ZrReS4 (space group P-6m2) | vdW-DF | cell volume per atom: 21.8 Å3/atom
NbTaP2 (space group Imm2) | MACE-MPA-0 (machine-learned potential) | cell volume per atom: 15.5 Å3/atom